Calculated properties

The Pb_{Sr} defect (10-fold site) in RuSrO₃ (space group C222₁) (1 out of 8) was studied in TM, where its density of states within about 0.4 eV of the Fermi level equals 0.592 states/eV per atom.

The neutral Ga_{Ti} defect in GaMo₂TiC₂ (space group P6₃/mmc) (48-atom supercell) was studied in LDA, where its density of states within about 0.4 eV of the Fermi level equals 0.450 states/eV per atom.